DFT results

r2SCAN predicts that the (21-3) surface of Nb10ZnAl4 (space group P2/m) has a work function φ of 4.0 eV. r2SCAN predicts that the (100) face of orthorhombic Pb₃Hf₂O₁₀ (space group Pca2₁) has a surface energy per unit area of 1.2 J/m^2. the study of a defect (r2SCAN, against HSE06's band edges) predicts that a H interstitial in tetragonal Ba₄SnTe₅ (space group I4) has a formation energy of the defect with the Fermi level at mid-gap, under growth conditions that favour it of 1.65 eV. r2SCAN predicts that orthorhombic NaZrTi₄NbSi₁₀As₂ (space group Pmm2) has a V/N of 16 A^3/atom. HSE06 predicts that trigonal CuMg₃₀GaV₁₆O₇₂ (space group P3) has a calculated band gap in the presence of spin-orbit coupling of 1.82 eV. r2SCAN gives cubic Y₂AuIn (space group Fm3̄m) an incompressibility of 76 GPa. r2SCAN gives the (116) face of tetragonal PaV₂Si₂C (space group I4/mmm) a surface energy per unit area of 2.1 J/m^2. r2SCAN predicts that rhombohedral CaHg₂O₂ (space group R3̄m) has a calculated band gap Eg of 1.6 eV.